Computed values

Mn_Al substitutional defect at the coincidence interface between RuAl(110) and O-terminated SiO2(0001) (α-quartz), one solute atom per 1.26 nm², matched at 10:6 surface cells, rotated by 0°, SiO2 strained by 1.1% and -1%
functional: PBEsol
remark: not checked against measurements; an idealized interface, with no sites tried inside the SiO2; the partner has distorted; the interface was relaxed in a higher electronic state
minimum segregation energy over all sites, relative to a substitutional site in bulk RuAl (negative if bound): 0.51 eV